C19H13Cl2NO2S (space group P-1) / r2SCAN meta-GGA / electronic band gap at the r2SCAN level without SOC: 3.01 eV
C4H10Cl2N6O4Zn (space group P21/c) / r²SCAN+rVV10 / m_e*: 3.50 m_0
Tl2PbCu(NO2)6 (space group Fmmm) / HSE06 hybrid DFT / theoretical energy band gap: 2.19 eV
Sr3PBr3 (space group I4132) / r²SCAN with spin–orbit coupling / valence-band spin splitting: 0.00 meV / spin splitting of the conduction band: 0.00 meV
BaNd2ZnS5 (space group I4/mcm) / r2SCAN meta-GGA / VB1–VB2 splitting: 0.41 eV
Pr5B2C5 (space group P4/ncc) / r2SCAN meta-GGA / E_f: -0.37 eV atom⁻¹
BaCo4Sn6 (space group I-42m) / r2SCAN meta-GGA / zz component of the Ba electric-field-gradient tensor in its principal axis system: 11.8 ×10²¹ V/m² / barium electric field gradient (EFG) asymmetry parameter: 0.00 / Ba NQCC (absolute value): 67.3 MHz / max. NQR freq. (Ba): 33.7 MHz / zz component of the Co electric-field-gradient tensor in its principal axis system: -1.75 ×10²¹ V/m² / cobalt electric field gradient (EFG) asymmetry parameter: 0.48
CaAg3Te3 (space group R-3) / r²SCAN+rVV10 / density of states at the Fermi level: 0.48 per eV per atom
BaMg5Sb4 (space group P-3m1) / r²SCAN+rVV10 shifted to the HSE06 gap / theoretical offset of the absorption onset above the band gap: 0.98 eV / lowest photon energy with direct absorption coefficient α_dir ≥ 10 μm⁻¹: 2.22 eV / absorption coefficient at 589 nm from direct transitions: 8.0 per μm / ideal PCE at 0.5 μm absorber thickness (direct transitions only): 9.3 %
YTiAs (space group P4/nmm) / r2SCAN meta-GGA / average volume of yttrium atoms by Bader partitioning: 17.5 Å3 / average volume of titanium atoms by Bader partitioning: 14.2 Å3 / average volume of arsenic atoms by Bader partitioning: 28.7 Å3
KBiPo2 (space group R-3m) / r²SCAN+rVV10 / energy above the convex hull: 0.0 meV/atom / cohesion energy: 2.65 eV atom⁻¹ / ρ: 7.10 g cm⁻³ / formation energy per atom including spin-orbit coupling: -0.460 eV atom⁻¹
Cs3Ac3PuO8 (space group R-3m) / r²SCAN+U / zz component of the Cs electric-field-gradient tensor in its principal axis system: -17.0 ×10²¹ V/m² / cesium electric field gradient (EFG) asymmetry parameter: 0.02 / Cs NQCC (absolute value): 1.41 MHz / max. NQR freq. (Cs): 0.302 MHz / zz component of the Ac electric-field-gradient tensor in its principal axis system: 58.6 ×10²¹ V/m² / actinium electric field gradient (EFG) asymmetry parameter: 0.32